gaseous BH(NH3), name: amminehydridoboron; binary-encounter-Bethe (BEB) theory on G0W0 levels//ωB97X-D3(BJ) (remark: not checked against measurements; a ground state's spin is unsure); total electron ionization cross section at 50 eV 7.03 Å²; total electron ionization cross section at 70 eV 7.02 Å²; total electron ionization cross section at 100 eV 6.54 Å²; total electron ionization cross section at 200 eV 4.91 Å²; total electron ionization cross section at 500 eV 2.78 Å²; total electron ionization cross section at 1000 eV 1.67 Å²
bare Ru(0001), band of the C-C stretch of CH3 bonded to C (mixed with the symmetric N-C stretch of CH bonded to two C and N; Ru-N stretch of N bonded to two C and Ru; the 4th highest in wavenumber of 4 such; one mode per cell) at the reacting site after the step SiH3(NiPr2) → SiH3* + NiPr2*, 1.0 nm² cell; rev-vdW-DF2 (remark: not checked against measurements; the product may have lower forms); per-cell infrared absorption intensity for light polarized normal to the surface 4.3 km/mol
wurtzite gallium mononitride in P6_3mc, complex of substitutional calcium on the gallium site and a gallium vacancy, net magnetization 2 μB (q = -2), 1 μB (q = -3); HISS (remark: one charge is never the lowest (negative U); the pair isn't bound at some charges); mass-weighted displacement ΔQ between charge states -2 and -3 1.75 amu^½ Å; max. atomic displacement, -2/-3 0.12 angstrom
Al in Fm-3m, solute In on the (111) surface, unreconstructed, with the B step (close-packed, with a triangular microfacet), on the vicinal (332) surface with terraces 13.1 Å wide, one In per 8.5 Å of step, with In in place of a top-layer Al atom in the terrace's middle; GGA-PBEsol; Δz above the unrelaxed top layer of the terrace 0.67 angstrom; shortest In-Al interatomic distance 2.93 angstrom
thermally activated (plasma-free) ALD of Mo5Si3 on Mo5Si3(110) with Si termination, half-cycles in the order MoOCl4, SiH3CH3, doses: 10 Pa for 2 s then 100 Pa for 10 s, with 5 s purges; a mean-field microkinetic model on rev-vdW-DF2 (worse than guessing on published processes) (remark: this model missed its lab check; some by-products' volatility is assumed; saturation is unsure, as dense layers rebuild the surface; no growth of Mo5Si3, with solid C favoured; that may be false, as this functional puts deposition too far uphill; the amount may depend on the film's assumed reach); net Mo GPC at 400 °C 0.00 atoms/nm²; net Si GPC at 400 °C 0.00 atoms/nm²
NbB2 in P6/mmm, Be migration by the vacancy mechanism, on Nb's site, paired with a vacancy of Nb; r²SCAN; QTAIM charge of Be in the ground-state configuration 1.64 e; μ(Be) in the lowest-energy state 0 μ_B; defect relaxation volume in the ground state -5.9 Å^3; d_min(Be-B) in the lowest-energy configuration 1.88 angstrom
bare CoO(100) surface, reaction CoCl2(PMe3)2* + 2 H* (on O) → Co vacancy holding 2 H + CoCl2(PMe3)2(g) at a top Co atom (originally bonded to 5 O), surface area of 1.42 nm² per cell; rev-vdW-DF2//r2SCAN+rVV10 (remark: not checked against measurements; a structure isn't fully relaxed; another spin state is close in energy; its electronic state is in doubt); desorption energy of the etching product 2.35 eV
reaction Co(iPr-dad)2* → Co(CH3CH(CH3)NCHCNCH(CH3)CH3)(iPr-dad)* + H* on Si-terminated CoSi2(111) precovered with 6.1 Co per nm², 1.49 nm² cell, iPr-dad: 1,4-diisopropyl-1,4-diazabutadiene; rev-vdW-DF2; length of the breaking C-H bond in the transition state 1.55 angstrom; ν‡ (magnitude of the imaginary frequency, fixed slab) 734 cm-1; net charge on the adsorbate at the saddle point (Bader partitioning) -0.57 e; ZPVE correction to the forward barrier height -0.11 eV
a-In-Ga-O (cation ratio In:Ga = 1:5), Ga atom (neighbours O at 1.80, 1.80, 1.82 and 1.90 Å; nearest metal Ga at 2.82 Å; 3.75 Å from the defect) at an O vacancy (charge +2; the missing O was bonded to 4 Ga; nearest metals Ga at 2.2 Å, Ga at 2.3 Å, Ga at 3.1 Å, Ga at 3.1 Å and Ga at 3.1 Å); LAK ΔSCF on r2SCAN geometries (remark: not checked against measurements; a learned potential made the glass; includes a lasting rearrangement of the glass; without the cell's charged background, about 0.2 eV higher per unit of positive charge); ΔE_B(Ga 2p) with respect to the pristine-film Ga average -0.64 eV
the reaction Cu(hfac)(cod)(g) + 1/2 CH3CH2OH(g) → Cu(s) + Hhfac(g) + cod(g) + 1/2 CH3CHO(g), Hhfac: hexafluoroacetylacetone (enol), cod: 1,5-cyclooctadiene, hfac: hexafluoroacetylacetonate; r2SCAN+rVV10//rev-vdW-DF2 (remark: this method missed its lab check, putting depositions too far uphill); ΔE_rxn (electronic) 0.56 eV; reaction free energy ΔG(T = 200 °C, p_i = 1 bar for each gas) -0.37 eV; reaction free energy ΔG(T = 300 °C, p_i = 1 bar for each gas) -0.55 eV; reaction free energy ΔG(T = 400 °C, p_i = 1 bar for each gas) -0.72 eV
amorphous In-Ga-Zn-O (In:Ga:Zn = 1:2:1), O atom (bonded to 2 Ga and 1 Zn at 1.84 to 2.03 Å), pristine, quenched model 5; r2SCAN with semicore states (remark: such values missed their lab check; a learned potential made the glass); ¹⁷O quadrupole coupling constant (C_Q) 5.18 MHz
heterobilayer of SnSSe over HfSe2, stacked AbC AcB, with atomic planes Se, Sn, S from the bottom up in the upper layer, bottom-up stacking notation, uppercase anions, strained into a commensurate 1×1 cell; HSE06 on r2SCAN+rVV10 geometries (remark: not checked against measurements); calculated band gap 1.17 eV